Formula  Symmetry  Functional  Remark  Formation enthalpy [eV per atom]
Ba3Bi2O7  I4/mmm  r2SCAN  -  -2.16
CrPt  Pmma  r2SCAN  not the ground state; doubtful  -0.05
WTa3Se8  P-6m2  vdW-DF2  -  -0.64
Ca2ZnO3  Immm  MACE-MPA-0 (machine-learned potential)  -  -2.50